First-principles data

hybrid DFT (HSE06) gives the (110) surface of FrCuAs in C2/m (11.9 Å film) a calculated band gap of 0.36 eV.
BLYP predicts that MgHfZnCd in Pmmm, orthorhombic has a density of electronic states g(E) within roughly 0.4 eV on either side of the Fermi level of 0.440 states/eV per atom.
DFT (r2SCAN) predicts that a neutral Ge vacancy (site 1 of 14) in ordered Sn0.0625Ge0.875Si0.0625 in R3m, rhombohedral (48-atom host supercell) has a calculated highest occupied to lowest unoccupied eigenvalue gap of 0.000 eV.
rVV10 predicts that a substitutional Al impurity at the Ga site in CrGaSe3 in P-1, triclinic (1 out of 6) has a calculated maximum gap around the Fermi energy of 0.586 eV and a calculated highest occupied to lowest unoccupied eigenvalue gap of 0.586 eV.
DFT (PBEsol) gives a neutral Mo vacancy (site 3 of 3) in Ta6Mo5Co in Immm, orthorhombic (24-atom host supercell) a density of electronic states g(E) within roughly 0.4 eV on either side of the Fermi level of 0.711 states/eV per atom.
DFT (r2SCAN) gives the (100) surface of Sr2NiH5 in I4mm (5.2 Å film) a z_max − z_min of the slab's atomic positions of 4.461 angstrom and a minimum atomic pair distance r_min of 1.599 angstrom.
DFT (PBEsol) predicts that a substitutional Al impurity at the Si site in Ag3SiTe4 in I-42m, tetragonal (1 out of 5) has a density of electronic states g(E) within roughly 0.4 eV on either side of the Fermi level of 0.485 states/eV per atom.
GAM gives a neutral Ti-on-Te antisite (site 2 of 7) in Zr3TiSeTe7 in P3m1, trigonal (36-atom host supercell) a density of electronic states g(E) within roughly 0.4 eV on either side of the Fermi level of 0.649 states/eV per atom.
DFT (PBEsol) predicts that BaCa3Sr4Cd8 in R3m, rhombohedral has a shear modulus (VRH average) of 9.93 GPa, a VRH-averaged elastic modulus E of 25.42 GPa, a C11 of 48.84 GPa, a C12 of 17.78 GPa, a C13 of 15.22 GPa and a C33 of 15.34 GPa.
TASK gives Re4FeSi3 in I4/mcm a magnetization M of 0.27 μB/atom.
HSE06+D3(BJ) predicts that a neutral W vacancy (site 3 of 3) in NbW3S5Se3 in P3m1, trigonal (36-atom host supercell) has a density of electronic states g(E) within roughly 0.4 eV on either side of the Fermi level of 0.264 states/eV per atom.
DFT (PBEsol) predicts that the (10-10) surface plane of Ta2AlC MAX phase in P6_3/mmc, hexagonal (slab thickness = 8.0 Å) has a specific surface energy of 3.24 J m⁻².
DFT (PBEsol) predicts that Y6Bi5Te in C2/m has a density of electronic states g(E) within roughly 0.4 eV on either side of the Fermi level of 0.234 states/eV per atom, a shear modulus (VRH average) of 35.10 GPa, a VRH-averaged elastic modulus E of 88.35 GPa, a ν_VRH of 0.258, a longitudinal wave velocity of the polycrystalline aggregate of 3.700 km/s and a vt (polycrystal) of 2.112 km/s.
DFT (PBEsol) gives the (100) surface plane of niobium diarsenide in C2/m, monoclinic (slab thickness = 12.2 Å) an E_vac − EF of 4.68 eV.
DFT (PBEsol) gives Mg8Pt2Bi3 in Cmmm, orthorhombic a B0 of 48 GPa.
HISS predicts that YRuGa in P-6m2, hexagonal has a density of electronic states g(E) within roughly 0.4 eV on either side of the Fermi level of 0.466 states/eV per atom.
DFT (PBEsol) predicts that the (100) surface of HfCu2Si2 in I4/mmm (5.5 Å film) has a specific surface energy of 1.94 J m⁻².
DFT (r2SCAN) gives Cd substituting for Ca in Ba2SrCa in F-43m (1 in 8) an a of 9.563 angstrom, a mean distance between the dopant and its 8 nearest neighbours of 3.928 angstrom and a volume change per atom of -2.514 %.
hybrid DFT (HSE06) predicts that the (10-11) surface plane of CaMg3 in P6_3/mmc, hexagonal (slab thickness = 11.8 Å) has a density of electronic states g(E) within roughly 0.2 eV on either side of the Fermi level of 0.539 states/eV per atom.
DFT (PBEsol) predicts that ZrRuRhGa in F-43m, cubic has a mean atomic volume of 15.1 Å³ per atom.
DFT (PBEsol) predicts that the (110) surface of LaZn4 in Cmcm (10.6 Å film) has a specific surface energy of 1.09 J m⁻².
rMS-RPBEl predicts that Sc5Sb4S in Immm, orthorhombic (remark: doubtful: it includes the strain energy of another functional's geometry) has a formation enthalpy of -1.11 eV/atom.
MS-PBEl gives a neutral Ba vacancy (site 1 of 2) in Ba3SiO in Imma, orthorhombic (30-atom host supercell) (remark: doubtful: the moment doesn't fit the electron count, so bands are partly filled on this k-mesh) a calculated highest occupied to lowest unoccupied eigenvalue gap of 0.000 eV.
r2SCAN+rVV10 predicts that RhPt2Ni5 in I4/mmm, tetragonal has a formation enthalpy of -0.06 eV/atom.
DFT (PBEsol) gives a substitutional Cu impurity at the Pd site (site 1 of 3) in Ca6Pd5 in C2/m, monoclinic (1 out of 15) an energy of substitution of 1.27 eV.
mBEEF gives a (001) film of SrNi2In2 (about 10 Å thick (on the ordered crystal's own axes)) a density of electronic states g(E) within roughly 0.2 eV on either side of the Fermi level of 0.729 states/eV per atom.
DFT (r2SCAN) predicts that Ba3SrSeTe3 in Amm2, orthorhombic has a calculated band gap of 2.01 eV.
DFT (PBEsol) gives a substitutional B impurity at the Ga site in Ga2S2Te in I4_1md, tetragonal (1 out of 12) an a of 7.000 angstrom, a lattice constant c of 9.979 angstrom, a mean distance between the dopant and its 4 nearest neighbours of 2.038 angstrom and a volume change per atom of -3.103 %.
hybrid DFT (HSE06) gives a substitutional P impurity at the O site (site 2 of 3) in h-iron(II,III) oxide in Cmcm, orthorhombic (1 out of 24) (remark: doubtful: the cell isn't fully relaxed) a density of electronic states g(E) within roughly 0.4 eV on either side of the Fermi level of 0.003 states/eV per atom, a total spin magnetic moment of the cell of 7 μ_B and a largest single-site spin moment (m_max) of 4.119 μ_B.
r2SCAN+SOC predicts that the (110) surface of Y4NbN5 in I4 (10.6 Å film) has an E_vac − EF of 2.22 eV.
r2SCAN+rVV10 gives a neutral Mo vacancy (site 2 of 4) in Mo4S2SeTe5 in P3m1, trigonal (36-atom supercell, referenced to the pure elements) (remark: doubtful: two programs disagree under rev-vdW-DF2) a formation energy E_f of 3.69 eV.
HSEsol predicts that a 2D slab of zirconium trisulfide has a calculated maximum gap around the Fermi energy of 1.982 eV and a calculated highest occupied to lowest unoccupied eigenvalue gap of 1.982 eV.